H2 N4 O1 Si4 (#36); r²SCAN+D4; ΔH_f: -1.3 eV per atom
O3 Rh1 Sr1 (#62); r2SCAN; ΔH_f: -1.8 eV per atom